First-principles data

Hf6P3SeS5 (Cm, No. 8) was studied in PET-OMat-S (machine-learned potential) (remark: doubtful: it includes the strain energy of another functional's geometry), where its alloy formation enthalpy from the R-3m parent compounds Hf2PSe2 and Hf2PS2 equals 0.109 meV per atom. Within r2SCAN, Ti3MoSi4 (Cmc21, No. 36) is found to have a lattice parameter along the a axis of 7.326 angstrom, a lattice parameter b of 9.890 angstrom, a lattice constant c of 6.395 angstrom, a calculated density of 5.045 g/cm³, an average nearest-neighbour interatomic distance of 2.461 angstrom and a minimum distance between any two atoms of 2.377 angstrom. The (001) facet of GdP5 (P21/m, No. 11) (5.2 Å thick film) was studied in HSE06 (remark: doubtful: the cells may differ in a second way, such as a distortion that only some of them made, so their differences needn't come from the stated change), where its work function Φ equals 4.85 eV. Aluminum on the cadmium site (Al_Cd) in ordered Cd0.2Hg0.4Zn0.4S (R3m, No. 160) (1 of 4 replaced) was studied in MS-PBEl (remark: doubtful: it includes the strain energy of another functional's geometry), where its substitution energy E_sub equals -0.66 eV. Selenium on the phosphorus site (Se_P) (site 2 of 2) in Ga2NP (P1, No. 1) (1 of 8 replaced) was studied in r2SCAN+D4 (remark: doubtful: it includes the strain energy of another functional's geometry), where its substitution energy E_sub equals 0.65 eV. Aluminum on the mercury site (Al_Hg) (site 2 of 2) in ordered Cd0.125Hg0.375Zn0.5Te (Pmm2, No. 25) (1 of 6 replaced) was studied in HSE06 (remark: doubtful: it includes the strain energy of another functional's geometry), where its substitution energy E_sub equals 0.42 eV. Within r2SCAN, the (11-20) facet of VB3 (R-3m, No. 166) (4.4 Å thick film) is found to have an average nearest-neighbour interatomic distance of 1.808 angstrom, a height difference between the highest and lowest nuclei in the film of 3.016 angstrom and a minimum distance between any two atoms of 1.641 angstrom. IrCo4Ni3 (P3m1, No. 156) was studied in r2SCAN, where its lowest zone-center optical phonon frequency (negative if imaginary) equals 48.49 1/cm. The (111) facet of Hf6Zr2N (Fm-3m, No. 225) (20.6 Å thick film) was studied in HSE06, where its calculated band-gap energy equals 0.00 eV. Within SevenNet-0 (machine-learned potential), yttrium on the palladium site (Y_Pd) (next to 5 Pd and 5 Ti) in Ti3Pd5 (P4/mmm, No. 123) (1 of 20 replaced) is found to have a substitution energy E_sub of 0.36 eV. Within PET-OMat-S+D3(BJ) (machine-learned potential), BiSbSe2Te (R3m, No. 160) is found to have an elastic stiffness constant C44 of 24.91 GPa and a Voigt-Reuss-Hill Poisson ratio ν_VRH of 0.271. The (010) facet of Cs2BaI4 (C2/m, No. 12) (10.1 Å thick film) was studied in LDA, where its ionization potential (IP) equals 5.79 eV. Within HSE06, the (110) facet of NH4At (P-43m, No. 215) (6.2 Å thick film) is found to have an ionization potential (IP) of 5.54 eV. A 2D form of LaHBr2 (P63/mmc, No. 194) (3-layer slab) was studied in HSE06+D3, where its energy of cleavage equals 0.17 J/m². Within LDA, the (110) facet of RuIrO4 (I41md, No. 109) (6.7 Å thick film) (remark: doubtful: it includes the strain energy of another functional's geometry) is found to have an E_surf of 2.54 J/m². Within PBEsol, silver on the antimony site (Ag_Sb) (3-fold site) in Sb4Te3 (R-3m, No. 166) (1 of 16 replaced) is found to have a lattice parameter along the a axis of 4.265 angstrom, a lattice constant c of 40.06 angstrom, an average distance from the dopant site to its 3 nearest neighbors of 2.849 angstrom and a volume change per atom of -2.894 %.